ZnCl2 adsorbed on bare amorphous InGaZnO4, coverage 0.86 per nm², intact / r²SCAN+rVV10 (remark: one small patch, and a learned potential made the glass) / shortest bond length between an Cl atom of the adsorbate and an In atom of the surface 2.61 Å / shortest bond length between an Cl atom of the adsorbate and an Zn atom of the surface 2.33 Å / shortest bond length between an Zn atom of the adsorbate and an O atom of the surface 1.91 Å / largest change in Zn-Cl bond length on adsorption 0.330 Å